{"compound": "PbGeS3", "space_group": "P21/c", "method": "rev-vdW-DF2", "mean spacing of the layers [Å]": 6.981}
{"compound": "BiSbSeTe2", "space_group": "C2/m", "method": "PBE+D3(BJ)", "mean spacing of the layers [Å]": 9.850}
{"compound": "ordered InSe0.75S0.25", "space_group": "Cm", "method": "PBE+D3(BJ)", "mean spacing of the layers [Å]": 8.224}
{"compound": "TiSn4S10", "space_group": "C2/m", "method": "PBE+D3(BJ)", "mean spacing of the layers [Å]": 5.730}
{"compound": "TiSn2S6", "space_group": "C2/m", "method": "PBE+D3(BJ)", "mean spacing of the layers [Å]": 5.721}
{"compound": "TaSnTe4", "space_group": "P2/m", "method": "PBE+D3(BJ)", "mean spacing of the layers [Å]": 6.267}
{"compound": "Sn2TeSSe2", "space_group": "P2/m", "method": "PBE+D3(BJ)", "mean spacing of the layers [Å]": 6.046}
{"compound": "IrBr3", "space_group": "C2/m", "method": "r2SCAN+D3(BJ)", "mean spacing of the layers [Å]": 6.020}